DFT (LDA) run on monoclinic TiNb2Al8 (space group C2/m, No. 12) (remark: doubtful: it includes the strain energy of another functional's geometry) finished: excess enthalpy over a mechanical mixture of C2/m Nb3Al8 and C2/m Ti3Al8 = 4.568 meV/atom